First-principles data

At the r2SCAN+rVV10 level, the reaction O-SiPh(OMe)2* + H2O → O-Si(OH)(OMe)2* + C6H6 (co-reactant's ligand exchange; following O-H* + SiPh(OMe)3 → O-SiPh(OMe)2* + MeOH; the grafted Si is bonded to one O of the surface) on hydroxylated α-cristobalite SiO2(101) with 4.9 single silanols per nm² (1.63 nm² cell) shows a Si–O distance for the bond formed in the reaction, in the product of 1.62 Å.

At the r2SCAN+rVV10 level, the reaction O-H* + SiMe3(NEt2) → O-SiMe3* + HNEt2 (SiMe3(NEt2) = (diethylamino)trimethylsilane) on amorphous HfO2 film surface with an areal OH density of 6.7/nm² (1.19 nm² cell) (remark: one patch of a glass that a learned potential made) shows a Si-O distance of the bond formed in the reaction, in the product geometry of 1.68 Å.

According to r2SCAN+rVV10, the etch step (*GeH)(*Si)2SiH + H2O(g) → (*Si)2SiH(OH) + *GeH2 (H2O breaking the Si-Ge dimer bond) on (2×1)-reconstructed Si0.5Ge0.5(100) surface with each dimer atom terminated by one hydrogen atom (at the Si that starts bonded to H at 1.49, Si at 2.35, Si at 2.36 and Ge at 2.46 Å, whose 2.46 Å bond breaks, 1.22 nm² cell) (remark: one random arrangement of the alloy) has a final-state length of the newly formed Si–O bond of 1.66 Å and a final-state length of the newly formed Ge–H bond of 1.53 Å.

According to r2SCAN+rVV10, the etch step (*N)3Si(OH) + H2O(g) → (*N)2Si(OH)2 + *NH (H2O breaking the Si-N back bond, with a neighbouring group of the surface as the proton's relay) on amorphous Si3N4 functionalized with NH2 (4.3/nm²) and NH (4.3/nm²) (at the Si that starts bonded to O at 1.65, N at 1.74, N at 1.75 and N at 1.77 Å, whose 1.75 Å bond breaks, 1.16 nm² cell) (remark: its edge-sharing tetrahedra may be unusually reactive; one patch of a glass that a learned potential made; one site of one small amorphous model; the surface is metastable, as it has a lower form) has a final-state length of the newly formed Si–O bond of 1.64 Å, a length of the new N-H bond in the product (shorter of two) of 1.01 Å and a length of the new N-H bond in the product (longer of two) of 1.02 Å.